First-principles data

crystal & space group & case & theory & remark & result \\
\hline
monoclinic YTaBr₄Cl₄ & P2 & - & PBE+D3(BJ) & doubtful & reciprocal of the direction-averaged inverse hole effective mass 1.755 m₀ \\
monoclinic Na₂BiSbO₄ & C2 & - & DFT-LDA & - & reciprocal of the direction-averaged inverse hole effective mass 1.003 m₀ \\
hexagonal ordered Mg₀.₅Zn₀.₅Se & P6₃mc & - & DFT-LDA & - & reciprocal of the direction-averaged inverse hole effective mass 0.306 m₀ \\
monoclinic SiAsPO₇ & P2₁ & - & DFT (PBE) & - & reciprocal of the direction-averaged inverse hole effective mass 2.427 m₀ \\
monoclinic ordered InSe₀.₇₅S₀.₂₅ & Pm & sheet, 1L nanosheet & PBE+D3(BJ) & - & reciprocal of the direction-averaged inverse hole effective mass 3.566 m₀ \\
Pd4Te3SeS4 & P1 & - & DFT-LDA & doubtful: the gap is so narrow that the bands may be inverted & reciprocal of the direction-averaged inverse hole effective mass 0.961 m₀ \\
tetragonal Pb₂HfTiO₆ & I4/m & - & r2SCAN meta-GGA & doubtful & reciprocal of the direction-averaged inverse hole effective mass 0.685 m₀ \\
rhombohedral GeBiSbSe₄ & R3m & - & DFT-LDA & - & reciprocal of the direction-averaged inverse hole effective mass 0.346 m₀ \\
Ga2TeSe & R3m & sheet, 2 layers & PBE+D3(BJ) & - & reciprocal of the direction-averaged inverse hole effective mass 0.206 m₀ \\
Sb4SeS3I4 & Pm & - & PBE+D3(BJ) & doubtful & reciprocal of the direction-averaged inverse hole effective mass 1.120 m₀ \\
orthorhombic BaSrHfTiO₆ & Pmm2 & - & DFT (PBE) & doubtful & reciprocal of the direction-averaged inverse hole effective mass 1.236 m₀ \\
monoclinic AlInB₁₀As₁₂ & Cm & - & DFT (PBE) & doubtful: the gap is so narrow that the bands may be inverted & reciprocal of the direction-averaged inverse hole effective mass 0.299 m₀ \\
orthorhombic YSc₂InAlN₅ & Imm2 & - & DFT-LDA & - & reciprocal of the direction-averaged inverse hole effective mass 0.420 m₀ \\
rhombohedral MgCdTiSnO₆ & R3 & - & DFT (PBE) & - & reciprocal of the direction-averaged inverse hole effective mass 1.408 m₀ \\
monoclinic In₆P₄SbAs & Cm & - & mBJ & - & reciprocal of the direction-averaged inverse hole effective mass 0.182 m₀ \\
hexagonal InS & P6₃/mmc & sheet, 3-layer stack & PBE+D3(BJ) & - & reciprocal of the direction-averaged inverse hole effective mass 3.521 m₀ \\
tetragonal Ba₂ZrHfO₆ & P4/mmm & - & rSCAN & doubtful & reciprocal of the direction-averaged inverse hole effective mass 1.230 m₀ \\
monoclinic TiPt₂S₂Se₄ & Cm & sheet, 2-layer stack & GLLB-SC & - & reciprocal of the direction-averaged inverse hole effective mass 0.460 m₀ \\
monoclinic ordered Sn₀.₇₅Si₀.₂₅O₂ & P2 & - & PBE+D3 & doubtful & reciprocal of the direction-averaged inverse hole effective mass 2.258 m₀ \\
cubic YAl₃F₁₂ & Im-3m & - & MS2 & doubtful & reciprocal of the direction-averaged inverse hole effective mass 4.737 m₀ \\
SnGeSi4O12 & C2 & - & DFT (PBE) & doubtful & reciprocal of the direction-averaged inverse hole effective mass 3.186 m₀ \\
monoclinic In₆TeSe₂S₃ & Cm & - & r2SCAN+D4 & - & reciprocal of the direction-averaged inverse hole effective mass 0.299 m₀; ΔH_mix relative to In₂SeS (R3m) and In₂TeS (R3m) -1.365 meV per atom \\
epsilon-InSe & P-6m2 & sheet, 3-layer stack & r2SCAN+rVV10 & - & reciprocal of the direction-averaged inverse hole effective mass 1.531 m₀ \\
orthorhombic CaCdF₄ & Pmmn & - & DFT-LDA & doubtful & reciprocal of the direction-averaged inverse hole effective mass 2.882 m₀ \\